Computed values

With r2SCAN+rVV10, we obtain for Ba2GeO2Te2 [P21/m] a Vzz(Ge) of 3.11 ×10²¹ V/m², a germanium electric field gradient (EFG) asymmetry parameter of 0.39, a magnitude of the Ge quadrupole coupling constant of 14.7 MHz, a frequency of the uppermost Ge NQR line of 2.43 MHz, a Vzz(O) of 7.36 ×10²¹ V/m² and an oxygen electric field gradient (EFG) asymmetry parameter of 0.08.
Calculations on Nb4Al [Fmmm] with r2SCAN yield a Vzz(Al) of -2.69 ×10²¹ V/m², an aluminum electric field gradient (EFG) asymmetry parameter of 0.20, a magnitude of the Al quadrupole coupling constant of 9.52 MHz and a frequency of the uppermost Al NQR line of 2.83 MHz.
Calculations on Gd2Fe17C3 [R-3m] with r2SCAN yield a Vzz(Gd) of 15.2 ×10²¹ V/m², a gadolinium electric field gradient (EFG) asymmetry parameter of 0.00, a magnitude of the Gd quadrupole coupling constant of 468 MHz, a frequency of the uppermost Gd NQR line of 234 MHz, a Vzz(C) of 1.09 ×10²¹ V/m² and a carbon electric field gradient (EFG) asymmetry parameter of 0.19.
Calculations on Mn3S4 [Fd-3m] with r2SCAN yield a Vzz(S) of -0.97 ×10²¹ V/m², a sulfur electric field gradient (EFG) asymmetry parameter of 0.00, a magnitude of the S quadrupole coupling constant of 1.64 MHz and a frequency of the uppermost S NQR line of 0.818 MHz.
With r2SCAN, we obtain for Sr2Au6Si [Fm-3m] a Vzz(Sr) of 0.00 ×10²¹ V/m² and a Vzz(Si) of 0.00 ×10²¹ V/m².
Calculations on La2CuAg2 [Amm2] with r2SCAN yield a Vzz(Cu) of 4.74 ×10²¹ V/m², a copper electric field gradient (EFG) asymmetry parameter of 0.76, a magnitude of the Cu quadrupole coupling constant of 25.2 MHz and a frequency of the uppermost Cu NQR line of 13.8 MHz.
Calculations on Ni8Bi8SI [P4] with r2SCAN yield a Vzz(S) of -3.10 ×10²¹ V/m², a sulfur electric field gradient (EFG) asymmetry parameter of 0.00, a magnitude of the S quadrupole coupling constant of 5.21 MHz, a frequency of the uppermost S NQR line of 2.60 MHz, a Vzz(I) of -22.6 ×10²¹ V/m² and an iodine electric field gradient (EFG) asymmetry parameter of 0.00.
Calculations on Sn3Te3Se [P2_1/m] with r2SCAN+rVV10 yield a Vzz(Se) of 1.33 ×10²¹ V/m² and a selenium electric field gradient (EFG) asymmetry parameter of 0.01.
With r2SCAN+rVV10, we obtain for Rb3PaS8 [I-42m] a Vzz(Pa) of -27.3 ×10²¹ V/m² and a protactinium electric field gradient (EFG) asymmetry parameter of 0.00.
Calculations on BaMg2ZnSi [I4mm] with r2SCAN yield a Vzz(Ba) of 8.87 ×10²¹ V/m², a barium electric field gradient (EFG) asymmetry parameter of 0.00, a magnitude of the Ba quadrupole coupling constant of 50.6 MHz, a frequency of the uppermost Ba NQR line of 25.3 MHz, a Vzz(Mg) of 1.00 ×10²¹ V/m² and a magnesium electric field gradient (EFG) asymmetry parameter of 0.29.
Calculations on BaRhIn [P213] with r2SCAN yield a Vzz(In) of 18.6 ×10²¹ V/m², an indium electric field gradient (EFG) asymmetry parameter of 0.00, a magnitude of the In quadrupole coupling constant of 347 MHz and a frequency of the uppermost In NQR line of 57.8 MHz.
With r2SCAN+U, we obtain for Rb2KCoF6 [C2/m] a Vzz(Rb) of -1.09 ×10²¹ V/m², a rubidium electric field gradient (EFG) asymmetry parameter of 0.92, a magnitude of the Rb quadrupole coupling constant of 3.51 MHz, a frequency of the uppermost Rb NQR line of 1.99 MHz, a Vzz(K) of 0.60 ×10²¹ V/m² and a potassium electric field gradient (EFG) asymmetry parameter of 0.71.
With r2SCAN, we obtain for Ce2PO2 [P-3m1] a Vzz(P) of 0.14 ×10²¹ V/m², a phosphorus electric field gradient (EFG) asymmetry parameter of 0.00, a Vzz(O) of -1.07 ×10²¹ V/m², an oxygen electric field gradient (EFG) asymmetry parameter of 0.00, a magnitude of the O quadrupole coupling constant of 0.661 MHz and a frequency of the uppermost O NQR line of 0.198 MHz.
With r2SCAN+rVV10, we obtain for C12H14Cl4N4O2Pt [P-1] a Vzz(O) of -14.3 ×10²¹ V/m², an oxygen electric field gradient (EFG) asymmetry parameter of 0.36, a magnitude of the O quadrupole coupling constant of 8.88 MHz and a frequency of the uppermost O NQR line of 2.60 MHz.
With r2SCAN, we obtain for YbB6 [Pm-3m] a Vzz(Yb) of 0.00 ×10²¹ V/m², a Vzz(B) of -1.25 ×10²¹ V/m², a boron electric field gradient (EFG) asymmetry parameter of 0.00, a magnitude of the B quadrupole coupling constant of 1.23 MHz and a frequency of the uppermost B NQR line of 0.613 MHz.
With r2SCAN, we obtain for Sr2Pd6Bi [C2/m] a Vzz(Sr) of 1.53 ×10²¹ V/m², a strontium electric field gradient (EFG) asymmetry parameter of 0.13, a magnitude of the Sr quadrupole coupling constant of 11.3 MHz, a frequency of the uppermost Sr NQR line of 1.87 MHz, a Vzz(Bi) of -17.8 ×10²¹ V/m² and a bismuth electric field gradient (EFG) asymmetry parameter of 0.72.
Calculations on Ag2InF6 [P42/mnm] with r2SCAN yield a Vzz(Ag) of 10.9 ×10²¹ V/m², a silver electric field gradient (EFG) asymmetry parameter of 0.13, a Vzz(In) of 6.63 ×10²¹ V/m², an indium electric field gradient (EFG) asymmetry parameter of 0.77, a magnitude of the In quadrupole coupling constant of 124 MHz and a frequency of the uppermost In NQR line of 19.6 MHz.
Calculations on K2Zr(BO3)2 [R-3m] with r2SCAN yield a Vzz(O) of -6.24 ×10²¹ V/m², an oxygen electric field gradient (EFG) asymmetry parameter of 0.83, a magnitude of the O quadrupole coupling constant of 3.86 MHz and a frequency of the uppermost O NQR line of 1.05 MHz.
Calculations on Ca2PbPtO6 [P2_1/c] with r2SCAN yield a Vzz(Ca) of -3.02 ×10²¹ V/m², a calcium electric field gradient (EFG) asymmetry parameter of 0.58, a magnitude of the Ca quadrupole coupling constant of 2.98 MHz, a frequency of the uppermost Ca NQR line of 0.617 MHz, a Vzz(Pb) of -5.75 ×10²¹ V/m² and a lead electric field gradient (EFG) asymmetry parameter of 0.60.
With r2SCAN, we obtain for Sc2NbN3 [Pnma] a Vzz(Nb) of -2.20 ×10²¹ V/m², a niobium electric field gradient (EFG) asymmetry parameter of 0.81, a magnitude of the Nb quadrupole coupling constant of 17.0 MHz and a frequency of the uppermost Nb NQR line of 2.68 MHz.
With r2SCAN, we obtain for KNaHfF6 [P-31c] a Vzz(F) of 2.69 ×10²¹ V/m² and a fluorine electric field gradient (EFG) asymmetry parameter of 0.20.
Calculations on AcRhTeO6 [P312] with r2SCAN yield a Vzz(O) of -10.2 ×10²¹ V/m², an oxygen electric field gradient (EFG) asymmetry parameter of 0.85, a magnitude of the O quadrupole coupling constant of 6.34 MHz and a frequency of the uppermost O NQR line of 1.72 MHz.
Calculations on BiC3N3H6S6 [P-1] with r2SCAN+rVV10 yield a Vzz(Bi) of 4.13 ×10²¹ V/m², a bismuth electric field gradient (EFG) asymmetry parameter of 0.81, a magnitude of the Bi quadrupole coupling constant of 42.1 MHz and a frequency of the uppermost Bi NQR line of 6.64 MHz.
With r2SCAN, we obtain for Ni3RhPt4 [I4/mmm] a Vzz(Rh) of -1.35 ×10²¹ V/m² and a rhodium electric field gradient (EFG) asymmetry parameter of 0.00.
With r2SCAN, we obtain for HfCuGa [P-6m2] a Vzz(Cu) of -0.61 ×10²¹ V/m², a copper electric field gradient (EFG) asymmetry parameter of 0.00, a magnitude of the Cu quadrupole coupling constant of 3.26 MHz, a frequency of the uppermost Cu NQR line of 1.63 MHz, a Vzz(Ga) of 8.82 ×10²¹ V/m² and a gallium electric field gradient (EFG) asymmetry parameter of 0.00.
With r2SCAN+U, we obtain for Ag3MnO4 [C2/c] a Vzz(Mn) of 1.67 ×10²¹ V/m², a manganese electric field gradient (EFG) asymmetry parameter of 0.95, a magnitude of the Mn quadrupole coupling constant of 13.3 MHz and a frequency of the uppermost Mn NQR line of 3.55 MHz.
With r2SCAN, we obtain for SrZrGeO5 [C2/c] a Vzz(Sr) of 11.6 ×10²¹ V/m², a strontium electric field gradient (EFG) asymmetry parameter of 0.61, a magnitude of the Sr quadrupole coupling constant of 85.5 MHz, a frequency of the uppermost Sr NQR line of 13.8 MHz, a Vzz(Zr) of -16.4 ×10²¹ V/m² and a zirconium electric field gradient (EFG) asymmetry parameter of 0.26.
With r2SCAN, we obtain for HfAgGa [P-6m2] a Vzz(Ga) of 5.79 ×10²¹ V/m², a gallium electric field gradient (EFG) asymmetry parameter of 0.00, a magnitude of the Ga quadrupole coupling constant of 23.9 MHz and a frequency of the uppermost Ga NQR line of 12.0 MHz.
Calculations on Sr2CaNbO6 [P2_1/c] with r2SCAN yield a Vzz(Sr) of -3.93 ×10²¹ V/m², a strontium electric field gradient (EFG) asymmetry parameter of 0.20, a magnitude of the Sr quadrupole coupling constant of 29.0 MHz, a frequency of the uppermost Sr NQR line of 4.82 MHz, a Vzz(Ca) of -1.24 ×10²¹ V/m² and a calcium electric field gradient (EFG) asymmetry parameter of 0.66.
With r2SCAN+rVV10, we obtain for LaAgSnTe3 [P2_1/m] a Vzz(Ag) of 1.98 ×10²¹ V/m², a silver electric field gradient (EFG) asymmetry parameter of 0.27, a Vzz(La) of -5.11 ×10²¹ V/m², a lanthanum electric field gradient (EFG) asymmetry parameter of 0.58, a magnitude of the La quadrupole coupling constant of 25.4 MHz and a frequency of the uppermost La NQR line of 5.26 MHz.
Calculations on Tl2SrP2O6 [C2/m] with r2SCAN yield a Vzz(P) of -0.91 ×10²¹ V/m² and a phosphorus electric field gradient (EFG) asymmetry parameter of 0.49.
With r2SCAN, we obtain for Mn5As4 [I4/m] a Vzz(As) of -4.10 ×10²¹ V/m², an arsenic electric field gradient (EFG) asymmetry parameter of 0.52, a magnitude of the As quadrupole coupling constant of 30.8 MHz and a frequency of the uppermost As NQR line of 16.1 MHz.